PBEsol gives ZnSnGePAs (P1) a computed band-gap energy of 0.00 eV.